Q: What does a mean-field microkinetic model on optB88-vdW//rev-vdW-DF2 (worse than guessing on published processes) give for thermal ALD of ZrAl3 on Al-terminated D023-ZrAl3(110) from ZrF4, then Al(CH3CH(CH2)CH3)3 (doses: 10 Pa for 2 s then 100 Pa for 10 s, with 5 s purges) (remark: this model missed its lab check; the cycles deposit an excess of the co-reactant's metal, off the film's composition; the co-reactant alone keeps depositing its own metal; the outcome rests on a by-product's vapour pressure, which is very unsure)?
A: The net growth per cycle of aluminum at a deposition temperature of 300 °C is 710000 atoms/nm² and the net growth per cycle of zirconium at a deposition temperature of 300 °C is 2.2 atoms/nm².

Task: estimate the result of a mean-field microkinetic model on r2SCAN+rVV10//rev-vdW-DF2 (worse than guessing on published processes) for NiAl thermal ALD (Ni(acac)2 → Al(C2H5)3) on Al/Ni-terminated NiAl(110) (doses: 10 Pa for 2 s then 100 Pa for 10 s, with 5 s purges, acac: acetylacetonate) (remark: this model missed its lab check; the model has no sink for the precursor's carbon, so any that stays limits growth; no growth of NiAl, with solid Al2O3 favoured; that may be false, as this functional puts deposition too far uphill).
Answer: net growth per cycle of aluminum at a deposition temperature of 100 °C 0.00 atoms/nm² and net growth per cycle of nickel at a deposition temperature of 100 °C 0.00 atoms/nm²

Q: What does a mean-field microkinetic model on rev-vdW-DF2 (worse than guessing on published processes) give for thermal ALD of Al3Ti on Al-terminated Al3Ti(110) from TiI4, then AlH3(N(CH3)3) (doses: 10 Pa for 2 s then 100 Pa for 10 s, with 5 s purges) (remark: this model missed its lab check; some by-products' volatility is assumed; saturation is unsure, as dense layers rebuild the surface; the cycles deposit an excess of the co-reactant's metal, off the film's composition, with solid AlN favoured; the amount may depend on the film's assumed reach; the co-reactant alone keeps depositing its own metal; not yet steady)?
A: The net growth per cycle of aluminum at a deposition temperature of 400 °C is 33000 atoms/nm² and the net growth per cycle of titanium at a deposition temperature of 400 °C is 4.7 atoms/nm².

Q: What does a mean-field microkinetic model on r2SCAN+rVV10//rev-vdW-DF2 (worse than guessing on published processes) give for thermal ALD of RuAl on Al/Ru-terminated RuAl(110) from Ru(acac)2(CO)2, then AlH(CH3)2 (doses: 10 Pa for 2 s then 100 Pa for 10 s, with 5 s purges, acac: acetylacetonate) (remark: this model missed its lab check; the model has no sink for the precursor's carbon, so any that stays limits growth; the slab's lower magnetic state isn't used; the cycles deposit an excess of the co-reactant's metal, with solid C favoured; the co-reactant alone keeps depositing its own metal)?
A: The net growth per cycle of aluminum at a deposition temperature of 200 °C is 1.4 atoms/nm², the net growth per cycle of ruthenium at a deposition temperature of 200 °C is 0.00 atoms/nm², the net growth per cycle of aluminum at a deposition temperature of 400 °C is 33 atoms/nm² and the net growth per cycle of ruthenium at a deposition temperature of 400 °C is 0.00 atoms/nm².

Task: estimate the result of a mean-field microkinetic model on rev-vdW-DF2 (worse than guessing on published processes) for thermal ALD of RhAl on Al/Rh-terminated RhAl(110) from [RhCl(PF3)2]2, then Al(N(CH3)2)3, then H2 (doses: 10 Pa for 2 s then 100 Pa for 10 s then 100 Pa for 10 s, with 5 s purges) (remark: this model missed its lab check; growth from the precursor alone may be false; no growth of RhAl, with solid AlN favoured; that may be false, as this functional puts deposition too far uphill; not yet steady).
Answer: net growth per cycle of aluminum at a deposition temperature of 100 °C 0.079 atoms/nm² and net growth per cycle of rhodium at a deposition temperature of 100 °C 0.079 atoms/nm²

Q: What does a mean-field microkinetic model on RPBE//rev-vdW-DF2 (worse than guessing on published processes) give for thermal ALD of CuAl2 on Al/Cu-terminated θ-CuAl2(101) from Cu(hfac)(vtms), then Al(CH3)2Cl, then H2 (doses: 10 Pa for 2 s then 100 Pa for 10 s then 100 Pa for 10 s, with 5 s purges, hfac: hexafluoroacetylacetonate, vtms: vinyltrimethylsilane, SiC5H12) (remark: this model missed its lab check; the precursor already loosens a ligand as it lands; the model has no sink for the precursor's carbon, so any that stays limits growth; some by-products' volatility is assumed; saturation is unsure, as dense layers rebuild the surface; no growth of CuAl2, with solid C favoured; that may be false, as this functional puts deposition too far uphill)?
A: The net growth per cycle of aluminum at a deposition temperature of 100 °C is 0.00 atoms/nm², the net growth per cycle of copper at a deposition temperature of 100 °C is 0.00 atoms/nm², the net growth per cycle of aluminum at a deposition temperature of 200 °C is 0.00 atoms/nm² and the net growth per cycle of copper at a deposition temperature of 200 °C is 0.00 atoms/nm².

Task: estimate the result of a mean-field microkinetic model on r2SCAN+rVV10//rev-vdW-DF2 (worse than guessing on published processes) for thermal ALD of TiAl on Al-terminated γ-TiAl(110) from TiI4, then Al(CH3CH(CH2)CH3)3 (doses: 10 Pa for 2 s then 100 Pa for 10 s, with 5 s purges) (remark: this model missed its lab check; saturation is unsure, as dense layers rebuild the surface; the slab's lower magnetic state isn't used; no growth of TiAl, with solid TiC favoured; that may be false, as this functional puts deposition too far uphill).
Answer: net growth per cycle of aluminum at a deposition temperature of 100 °C 0.00 atoms/nm² and net growth per cycle of titanium at a deposition temperature of 100 °C 0.00 atoms/nm²